Simulation summary

crystal  symmetry  system  experimental value  functional  remark  result
yttrium zirconium carbide (Y2ZrC2)  No. 164  -  -  r2SCAN+rVV10  the magnetic order is undecided  site magnetic moment (max.) 0.03 Bohr magnetons; saturation magnetization 0.05 T; Fermi-level spin polarization magnitude 16 %
cobalt gallium boride (Co6GaB2)  No. 71  -  -  r2SCAN meta-GGA  -  site magnetic moment (max.) 1.40 Bohr magnetons; saturation magnetization 0.99 T; Fermi-level spin polarization magnitude 46 %; FM stabilisation energy against the most favourable competing order 17 meV per magnetic atom
Fe2Pt  P4/mmm  -  -  r2SCAN meta-GGA  -  cell volume per atom 13.4 Å3/atom
W14Os3Ir15 intermetallic  No. 6  -  -  r2SCAN meta-GGA  -  shear modulus G 206 GPa; elastic modulus 520 GPa
copper tin iodide (Cu3Sn4I)  No. 166  (0001) facet  -  r2SCAN+rVV10  -  E_vac − EF 5.15 eV
Pa(OH)5·H2O  Cm  -  -  HSE06 hybrid DFT  -  theoretical direct band gap 5.04 eV
Cs2Zr6TiTa2C6Bi4  No. 148  -  -  r2SCAN meta-GGA  -  formation energy per atom -0.75 eV atom⁻¹
PdMnTeO6  No. 149  -  -  r2SCAN+U  -  site magnetic moment (max.) 2.63 Bohr magnetons; saturation magnetization 0.00 T; FM stabilisation energy against the most favourable competing order -17 meV per magnetic atom
nickel chromium oxide (Ni5Cr2O8)  No. 71  -  -  r2SCAN+U  -  cell volume per atom 9.6 Å3/atom
PdTe15S8O56  No. 1  -  -  r2SCAN+rVV10  -  formation energy per atom -1.24 eV atom⁻¹
MgCuAgSiS4  No. 82  -  -  HSE06 hybrid DFT  -  formation energy per atom -0.79 eV atom⁻¹
ZnGeMoO6  No. 60  (010) facet, slab: large  -  the study of adsorption in HSE06+D4 (starting from r2SCAN's structures)  -  OH adsorption energy (HSE06+D4) 2.41 eV
SnIr2TaScTe  No. 115  -  -  r2SCAN meta-GGA  -  magnetic moment per atom 0.00 μB per atom
Ta3Au4N2  P63/mmc  (0001) surface, slab: large  -  RPBE  -  hydrogen adsorption energy calculated with the RPBE functional 0.42 eV; RPBE adsorption energy of OH 1.23 eV; RPBE adsorption energy of H relative to that of OH -0.82 eV
iron titanium tantalum oxide (FeTiTaO6)  No. 12  -  -  r2SCAN+U  -  formation energy per atom -2.77 eV atom⁻¹
olivine-type Al2BeO4  -  -  band gap 9.0 eV (chrysoberyl, single crystal)  HSE06 hybrid DFT  -  theoretical direct band gap 8.38 eV
barium hafnium sulfide (BaHf2S4)  No. 11  (101) facet  -  r2SCAN meta-GGA  -  specific surface energy 0.60 J/m²
hafnium zirconium phosphide (HfZr2P)  No. 86  (310) facet  -  r2SCAN meta-GGA  -  E_vac − EF 3.32 eV
ZnCu2SiTe4  No. 33  -  -  HSE06 hybrid DFT  -  formation energy per atom -0.32 eV atom⁻¹
lanthanum actinium nitride (LaAcN2)  No. 166  -  -  r2SCAN+rVV10  -  cell volume per atom 19.7 Å3/atom
Ni6Ge3Sb  No. 26  -  -  r2SCAN meta-GGA  -  bulk modulus B 162 GPa
barium nickel germanide (Ba2NiGe2)  No. 65  (100) facet, NM calculation  -  r2SCAN meta-GGA  -  specific surface energy 0.70 J/m²
Pd8AuZn2 intermetallic  No. 12  (112) facet  -  r2SCAN meta-GGA  -  specific surface energy 1.42 J/m²
Sn2BeSi2O7  No. 113  -  -  r2SCAN meta-GGA  -  theoretical bandgap energy 3.22 eV